DFT results

Within PBEsol, CSi3O8 in R3m, #160 is found to have an effective mass of electrons of 0.61 m_e.
GeSi2O6 in C2, #5 (-0.8% uniaxial strain along [001]) was studied in PBEsol, where its effective mass of electrons equals 0.52 m_e.